DFT results

Q: What does PBEsol + Landauer transport give for P at the Σ3 (111)[1-10] symmetric tilt grain boundary (coherent twin) in fcc Rh (substituting for Rh, 5.33 solute atoms per nm²) (remark: the same calculation in r2SCAN missed its lab check on pure metals' clean boundaries; may not be converged)?
A: The added area-specific resistance vs. the undoped boundary is 0.255 fΩ m², the RA is 0.333 fΩ m², the mean electron reflectivity is 42.4 % and the Landauer conductance per unit area is 1.272 ×10¹⁵ S/m².

Task: estimate the r2SCAN + Landauer transport result for W at the Σ7 (321)[-111] symmetric tilt grain boundary in bcc Mo (substituting for Mo, 2.69 solute atoms per nm²) (remark: this method missed its lab check on pure metals' clean boundaries; the solute hardly binds there; the solute's site lies off the boundary plane; may not be converged).
Answer: added area-specific resistance vs. the undoped boundary 0.023 fΩ m², RA 0.790 fΩ m², mean electron reflectivity 48.4 % and Landauer conductance per unit area 0.6134 ×10¹⁵ S/m²

Task: estimate the r2SCAN + Landauer transport result for the Mn_Si substitutional defect at the (110) twin boundary of MnP-type NiSi (number of solute atoms per unit GB area = 2.94 nm⁻²) (remark: this method missed its lab check on pure metals' clean boundaries; what a magnetic solute adds depends strongly on the functional; may not be converged).
Answer: added area-specific resistance vs. the undoped boundary 0.48 fΩ m², RA 1.65 fΩ m², mean electron reflectivity 49.9 % and Landauer conductance per unit area 0.3029 ×10¹⁵ S/m²

Task: estimate the PBEsol + Landauer transport result for RuAl (CsCl structure) Σ3 (112)[1-10] STGB containing Zn substituted for Ru (number of solute atoms per unit GB area = 2.29 nm⁻²) (remark: the same calculation in r2SCAN missed its lab check on pure metals' clean boundaries; may not be converged).
Answer: added area-specific resistance vs. the undoped boundary 0.416 fΩ m², RA 1.04 fΩ m², mean electron reflectivity 58.7 % and Landauer conductance per unit area 0.5651 ×10¹⁵ S/m²

Q: What does r2SCAN + Landauer transport give for W at the (20-21)[1-210] symmetric tilt grain boundary in hcp Ru (substituting for Ru, 1.39 solute atoms per nm²) (remark: this method missed its lab check on pure metals' clean boundaries; may not be converged)?
A: The added area-specific resistance vs. the undoped boundary is 0.057 fΩ m², the RA is 0.524 fΩ m², the mean electron reflectivity is 44.0 % and the Landauer conductance per unit area is 0.8407 ×10¹⁵ S/m².

Task: estimate the r2SCAN + Landauer transport result for P substituting for Si at the Σ5 (310)[001] symmetric tilt grain boundary in fluorite CoSi2 (number of solute atoms per unit GB area = 1.12 nm⁻²) (remark: this method missed its lab check on pure metals' clean boundaries; a lower structure may exist; may not be converged).
Answer: added area-specific resistance vs. the undoped boundary 0.1 fΩ m², RA 2.45 fΩ m², mean electron reflectivity 66.1 % and Landauer conductance per unit area 0.2697 ×10¹⁵ S/m²

Task: estimate the PBEsol + Landauer transport result for Ag at the Σ17 (410)[001] symmetric tilt grain boundary in fcc Cu (Cu-site substitution, solute areal density 3.79 nm⁻²) (remark: the same calculation in r2SCAN missed its lab check on pure metals' clean boundaries; may not be converged).
Answer: added area-specific resistance vs. the undoped boundary 0.029 fΩ m², RA 0.157 fΩ m², mean electron reflectivity 15.2 % and Landauer conductance per unit area 0.9658 ×10¹⁵ S/m²

Q: What does r2SCAN + Landauer transport give for nitrogen impurity at the Σ5 (210)[001] symmetric tilt boundary in fcc iridium (interstitial segregant, 1.21 atoms/nm² of boundary) (remark: this method missed its lab check on pure metals' clean boundaries; may not be converged)?
A: The added area-specific resistance vs. the undoped boundary is 0.055 fΩ m², the RA is 0.512 fΩ m², the mean electron reflectivity is 51.3 % and the Landauer conductance per unit area is 1.000 ×10¹⁵ S/m².